DFT results

Q: What does r²SCAN give for monoclinic HfTiO (P2/m) (periodic 1/1 multilayer)?
A: The mean distance from Ti to its 3 nearest neighbours is 2.215 Å and the mean distance from Hf to its 3 nearest neighbours is 2.242 Å.